At the r2SCAN+rVV10 level, InNSc in P4/nmm, tetragonal shows a mean atomic volume of 17 Å³ per atom.